Calculated properties

[SCAN] LiHfNO (space group Pmmn): computed band gap Eg = 2.32 eV
[GGA-PBEsol] rhombohedral In5N3Sb2 (space group R-3m): E_f = 0.19 eV/atom
[r²SCAN] cubic CdMg3Te4 (space group P-43m) (remark: without LO-TO splitting): highest phonon wavenumber at q = 0 (without LO–TO splitting) = 270 cm^-1
[r²SCAN] tetragonal AlIr3Ti2 (space group P4/mmm): V/N = 14.4 Å3/atom